We ran DFT (r2SCAN) on the (100) surface of LaInO [P4/nmm] (6.1 Å film) (remark: doubtful) and found that its DOS near EF (about ±0.2 eV) is 0.500 states/eV per atom. When the (111) surface of VCr [Fd-3m] (10.0 Å film) is calculated with DFT (r2SCAN), the DOS near EF (about ±0.2 eV) is 1.098 states/eV per atom.